Calculated properties

Within r2SCAN+U, LiY11W12O48 in Cm (remark: the magnetic order is undecided) is found to have a highest magnetic moment on any atom of 0.44 μ_B, a saturation magnetization of 0.13 T and a ferromagnetic stabilization energy relative to the lowest competing magnetic order of 0.0 meV per magnetic atom.